Computed values

corundum (alumina), W atom occupying an Al lattice site (WAl), net spin 2 μB at charge -1 and 1 μB at charge -2 by r2SCAN meta-GGA (remark: one charge is never the lowest (negative U); one charge would lose its carrier to a band; a lower state was found; such energies were too low in their lab check) => vertical photoionization energy for electron emission from charge state -2 2.46 eV, E_em for hole capture at q = -2 (vertical, if radiative) 4.69 eV
HfZrO4 (HZO) [Pc], Rh atom occupying a Hf lattice site (RhHf), net spin 2 μB at charge +1 and 1 μB at charge 0 by r2SCAN meta-GGA (remark: the host also self-traps holes; such energies were too low in their lab check) => vertical photoionization energy for hole emission from charge state +1 1.48 eV
alpha-quartz silica, Sn–Ge complex (SnSi–GeSi), net spin 1 μB at charge -1 and 0 μB at charge -2 by r2SCAN meta-GGA (remark: the same atoms are lower as another defect; such energies were too low in their lab check) => vertical photoionization energy for electron emission from charge state -2 2.53 eV, E_em for hole capture at q = -2 (vertical, if radiative) 4.08 eV